| formula | system | functional | remark | ω_max(Γ) [cm^-1] |
|---|---|---|---|---|
| hcp Ir | at 20 GPa | r2SCAN meta-GGA | without LO-TO splitting | 228 |